Sn-substituted Pca2₁ ZrO2, 6.25% of cation sites, ε_biax = +2%, (001) film, one Zr30Sn2O64 SQS, monodomain, axes: 1 long, 3 along P (P = 0 in fluorite) by PBEsol (remark: not checked against measurements) → piezoelectric stress coefficient e33 -2.35 C/m², piezoelectric stress coefficient e31 -3.34 C/m², piezoelectric stress coefficient e32 -2.27 C/m², piezoelectric stress coefficient e15 -0.58 C/m², piezoelectric stress coefficient e24 0.56 C/m²
Hf0.5Zr0.5O2:N,F in the polar Pca21 orthorhombic phase, 3.12% N and 3.12% F anion-site substitution, no applied stress, random alloy modelled by one Hf16Zr16O60N2F2 SQS, single-domain, axis convention: 1 the longest axis, 3 parallel to P on the fluorite-referenced branch by PBEsol (remark: not checked against measurements) → piezoelectric stress coefficient e33 -1.13 C/m², piezoelectric stress coefficient e31 -1.44 C/m², piezoelectric stress coefficient e32 -1.45 C/m², piezoelectric stress coefficient e15 -0.24 C/m², piezoelectric stress coefficient e24 0.65 C/m²
Ge-substituted Pca2₁ Hf0.75Zr0.25O2, 6.25% of cation sites, no applied stress, random alloy modelled by one Hf23Zr7Ge2O64 SQS, single-domain, axis convention: 1 the longest axis, 3 parallel to P on the fluorite-referenced branch by r²SCAN+rVV10 (remark: not checked against measurements) → piezoelectric stress coefficient e33 -1.76 C/m², piezoelectric stress coefficient e31 -2.58 C/m², piezoelectric stress coefficient e32 -1.80 C/m², piezoelectric stress coefficient e15 -0.50 C/m², piezoelectric stress coefficient e24 0.77 C/m²
polar orthorhombic (Pca21) HfO2 with Ho on 12.5% of the cation sites and compensating vacancies on 3.12% of the O sites, stress-free, one quasi-random Hf28Ho4O62 cell, single domain, axis 1 the long one and 3 along the polarization as counted from fluorite by r²SCAN+rVV10 (remark: not checked against measurements) → piezoelectric stress coefficient e33 -0.73 C/m², piezoelectric stress coefficient e31 -0.10 C/m², piezoelectric stress coefficient e32 -1.06 C/m², piezoelectric stress coefficient e15 0.24 C/m², piezoelectric stress coefficient e24 0.66 C/m²
wurtzite GaN with 25% Sr and 25% Si on the cation sublattice, fully relaxed, single Ga24Sr12Si12N48 SQS, single domain by LDA (remark: not checked against measurements; functionals disagree widely) → piezoelectric stress coefficient e33 0.65 C/m²
ZrO2 (polar orthorhombic Pca2₁) doped with Ca on 6.25% of the cation sublattice and charge-balanced by vacancies on 3.12% of O sites, ε_biax = 0%, (001) film, one Zr30Ca2O62 SQS, monodomain, axes: 1 long, 3 along P (P = 0 in fluorite) by r²SCAN (remark: not checked against measurements; the polar phase is strongly distorted) → piezoelectric stress coefficient e33 0.16 C/m², piezoelectric stress coefficient e31 0.40 C/m², piezoelectric stress coefficient e32 -1.10 C/m², piezoelectric stress coefficient e15 0.11 C/m², piezoelectric stress coefficient e24 0.80 C/m²
HfO2:(Ba,W) in the polar Pca2₁ phase, on 6.25% and 6.25% of cation sites respectively, no applied stress, random alloy modelled by one Hf28Ba2W2O64 SQS, single-domain, axis convention: 1 the longest axis, 3 parallel to P on the fluorite-referenced branch by LDA (remark: not checked against measurements) → piezoelectric stress coefficient e33 -1.78 C/m², piezoelectric stress coefficient e31 -1.87 C/m², piezoelectric stress coefficient e32 -1.30 C/m², piezoelectric stress coefficient e15 -0.18 C/m², piezoelectric stress coefficient e24 0.76 C/m²
Sr-doped polar orthorhombic (Pca2_1) Hf0.5Zr0.5O2 with Sr on 3.12% of cation sites, compensating vacancies on 1.56% and uncompensated vacancies on 3.12% of the O sites, no applied stress, random alloy modelled by one Zr16Hf15SrO61 SQS, single-domain, axis convention: 1 the longest axis, 3 parallel to P on the fluorite-referenced branch by HSE06 (remark: not checked against measurements) → piezoelectric stress coefficient e33 -1.00 C/m², piezoelectric stress coefficient e31 -1.07 C/m², piezoelectric stress coefficient e32 -1.18 C/m², piezoelectric stress coefficient e15 0.06 C/m², piezoelectric stress coefficient e24 0.68 C/m²
HfO2:(Mg,Mo) in the polar Pca2₁ phase, on 6.25% and 6.25% of cation sites respectively, no applied stress, random alloy modelled by one Hf28Mg2Mo2O64 SQS, single-domain, axis convention: 1 the longest axis, 3 parallel to P on the fluorite-referenced branch by r²SCAN (remark: not checked against measurements) → piezoelectric stress coefficient e33 -1.53 C/m², piezoelectric stress coefficient e31 -2.80 C/m², piezoelectric stress coefficient e32 -1.71 C/m², piezoelectric stress coefficient e15 -0.44 C/m², piezoelectric stress coefficient e24 0.65 C/m²
polar orthorhombic (Pca21) HfO2 with Ho on 18.8% of the cation sites and compensating vacancies on 4.69% of the O sites, stress-free, one quasi-random Hf26Ho6O61 cell, single domain, axis 1 the long one and 3 along the polarization as counted from fluorite by r²SCAN (remark: not checked against measurements; the polar phase is strongly distorted) → piezoelectric stress coefficient e33 -0.13 C/m², piezoelectric stress coefficient e31 0.21 C/m², piezoelectric stress coefficient e32 -0.19 C/m², piezoelectric stress coefficient e15 0.23 C/m², piezoelectric stress coefficient e24 0.66 C/m²
Hf0.5Zr0.5O2:(Si,Ce) in the polar Pca2₁ phase, on 3.12% and 3.12% of cation sites respectively, no applied stress, random alloy modelled by one Hf15Zr15SiCeO64 SQS, single-domain, axis convention: 1 the longest axis, 3 parallel to P on the fluorite-referenced branch by r²SCAN+rVV10 (remark: not checked against measurements) → piezoelectric stress coefficient e33 -1.37 C/m², piezoelectric stress coefficient e31 -1.48 C/m², piezoelectric stress coefficient e32 -1.61 C/m², piezoelectric stress coefficient e15 -0.15 C/m², piezoelectric stress coefficient e24 0.74 C/m²
ZrO2:(Ge,Ti) in the polar Pca2₁ phase, on 6.25% and 6.25% of cation sites respectively, no applied stress, random alloy modelled by one Zr28Ge2Ti2O64 SQS, single-domain, axis convention: 1 the longest axis, 3 parallel to P on the fluorite-referenced branch by LDA (remark: not checked against measurements) → piezoelectric stress coefficient e33 -2.52 C/m², piezoelectric stress coefficient e31 -2.55 C/m², piezoelectric stress coefficient e32 -2.65 C/m², piezoelectric stress coefficient e15 -0.31 C/m², piezoelectric stress coefficient e24 1.08 C/m²